Simulation summary

Sn2Pb13Si (#156) by r2SCAN meta-GGA → crystal density 7.765 g/cm³, mean nearest-neighbor separation 2.920 angstrom, lattice parameter a 4.804 angstrom, c-axis lattice parameter 31.66 angstrom, mean distance between the lead site and the 4 closest atoms 2.966 angstrom
CsCrAs2S7 (#5) by HSE06 hybrid DFT (remark: not the ground state) → crystal density 2.936 g/cm³, mean nearest-neighbor separation 2.321 angstrom, lattice parameter a 8.906 angstrom, lattice parameter b 9.961 angstrom, c-axis lattice parameter 7.170 angstrom, lattice parameter β (conventional cell) 96.05 °
La3Pd2O7 (#139) by r2SCAN meta-GGA → crystal density 7.433 g/cm³, mean nearest-neighbor separation 2.158 angstrom, lattice parameter a 4.013 angstrom, c-axis lattice parameter 20.58 angstrom, mean distance between the palladium site and the 6 closest atoms 2.068 angstrom
Ba4Zn6TlSiSn8 (#121) by r2SCAN meta-GGA → crystal density 6.628 g/cm³, mean nearest-neighbor separation 2.930 angstrom, mean distance between the silicon site and the 4 closest atoms 2.705 angstrom
AgAlGeO4 (#82), I-4 ordered phase, 33% dissimilar pairs by HSE06 hybrid DFT → crystal density 4.430 g/cm³, mean nearest-neighbor separation 1.814 angstrom, lattice parameter a 5.108 angstrom, c-axis lattice parameter 23.40 angstrom
Sc5TiRu8In2 (#10) by r2SCAN meta-GGA → crystal density 8.475 g/cm³, mean nearest-neighbor separation 2.699 angstrom, lattice parameter a 7.761 angstrom, lattice parameter b 4.500 angstrom, c-axis lattice parameter 7.809 angstrom, lattice parameter β (conventional cell) 109.7 °
Co2In3 (#164) by r2SCAN meta-GGA → crystal density 8.584 g/cm³, mean nearest-neighbor separation 2.635 angstrom, lattice parameter a 4.406 angstrom, c-axis lattice parameter 5.320 angstrom, In-site bond distance averaged over the first neighbor shell 2.862 angstrom
SiSeO (#144) by r2SCAN meta-GGA → crystal density 3.498 g/cm³, mean nearest-neighbor separation 1.837 angstrom, lattice parameter a 5.741 angstrom, c-axis lattice parameter 6.140 angstrom, mean distance between the silicon site and the 2 closest atoms 1.637 angstrom
Rh3Ni5 (#65) by r2SCAN meta-GGA → crystal density 10.40 g/cm³, mean nearest-neighbor separation 2.542 angstrom, lattice parameter a 7.260 angstrom, lattice parameter b 7.280 angstrom, c-axis lattice parameter 3.639 angstrom, mean distance between the rhodium site and the 12 closest atoms 2.577 angstrom
Li2CdSn (#225) by DFT (PBEsol) → crystal density 5.624 g/cm³, mean nearest-neighbor separation 2.864 angstrom, lattice parameter a 6.614 angstrom, mean distance between the tin site and the 8 closest atoms 2.864 angstrom
HfZr2TiN4 (#69) by r2SCAN meta-GGA → crystal density 8.489 g/cm³, mean nearest-neighbor separation 2.219 angstrom, lattice parameter a 6.361 angstrom, lattice parameter b 8.999 angstrom, c-axis lattice parameter 12.71 angstrom
AgScTeS (#24) by r2SCAN meta-GGA → crystal density 4.529 g/cm³, mean nearest-neighbor separation 2.573 angstrom, lattice parameter a 6.024 angstrom, lattice parameter b 6.283 angstrom, c-axis lattice parameter 12.11 angstrom, mean distance between the scandium site and the 4 closest atoms 2.622 angstrom
MgAg2GeSe4 (I-42m) by r2SCAN meta-GGA → crystal density 5.049 g/cm³, mean nearest-neighbor separation 2.475 angstrom, lattice parameter a 5.820 angstrom, c-axis lattice parameter 12.21 angstrom, mean distance between the silver site and the 4 closest atoms 2.634 angstrom
PbNb6S16 (#38) by r2SCAN meta-GGA → crystal density 3.999 g/cm³, mean nearest-neighbor separation 2.379 angstrom, lattice parameter a 4.731 angstrom, lattice parameter b 12.81 angstrom, c-axis lattice parameter 17.50 angstrom, S-site bond distance averaged over the first neighbor shell 2.460 angstrom
AlPS2 (#13) by DFT (PBEsol) → crystal density 2.772 g/cm³, mean nearest-neighbor separation 2.364 angstrom, lattice parameter a 7.679 angstrom, lattice parameter b 3.391 angstrom, c-axis lattice parameter 5.816 angstrom, lattice parameter β (conventional cell) 105.0 °
W2RuB2 (#127) by DFT (PBEsol) → crystal density 14.72 g/cm³, mean nearest-neighbor separation 2.150 angstrom, lattice parameter a 5.549 angstrom, c-axis lattice parameter 3.594 angstrom, mean distance between the ruthenium site and the 4 closest atoms 2.222 angstrom
SrCaCu4O6 (#11) by r2SCAN meta-GGA → crystal density 5.041 g/cm³, mean nearest-neighbor separation 1.929 angstrom, lattice parameter a 3.593 angstrom, lattice parameter β (conventional cell) 91.67 °, mean distance between the strontium site and the 6 closest atoms 2.526 angstrom
YFe2Al2 (#139) by r2SCAN meta-GGA → crystal density 4.960 g/cm³, mean nearest-neighbor separation 2.480 angstrom, lattice parameter a 4.060 angstrom, c-axis lattice parameter 10.34 angstrom, mean distance between the iron site and the 5 closest atoms 2.455 angstrom
ordered Hf0.75Ti0.25P (#164) by r2SCAN meta-GGA → crystal density 8.481 g/cm³, mean nearest-neighbor separation 2.554 angstrom, lattice parameter a 3.624 angstrom, c-axis lattice parameter 24.35 angstrom
Ru9Pt (#187) by r2SCAN meta-GGA → crystal density 13.35 g/cm³, mean nearest-neighbor separation 2.631 angstrom, lattice parameter a 2.715 angstrom, c-axis lattice parameter 21.52 angstrom, mean distance between the platinum site and the 12 closest atoms 2.746 angstrom
copper(II) carbodiimide (#166) by r2SCAN meta-GGA → crystal density 4.265 g/cm³, mean nearest-neighbor separation 1.457 angstrom, lattice parameter a 3.163 angstrom, c-axis lattice parameter 13.96 angstrom, mean distance between the copper site and the 6 closest atoms 2.129 angstrom
ordered AlP0.8As0.2 (#166) by r2SCAN meta-GGA → crystal density 3.360 g/cm³, mean nearest-neighbor separation 2.519 angstrom, lattice parameter a 3.589 angstrom, c-axis lattice parameter 44.37 angstrom, mean distance between the aluminum site and the 6 closest atoms 2.547 angstrom
Ti5CrMn6 (#71) by r2SCAN meta-GGA → crystal density 6.818 g/cm³, mean nearest-neighbor separation 2.494 angstrom, lattice parameter a 4.153 angstrom, lattice parameter b 5.870 angstrom, c-axis lattice parameter 12.41 angstrom, mean distance between the titanium site and the 8 closest atoms 2.551 angstrom
Ta7Pd6 (R-3m) by DFT (PBEsol) → crystal density 15.03 g/cm³, mean nearest-neighbor separation 2.651 angstrom, lattice parameter a 5.142 angstrom, c-axis lattice parameter 27.58 angstrom, mean distance between the palladium site and the 12 closest atoms 2.787 angstrom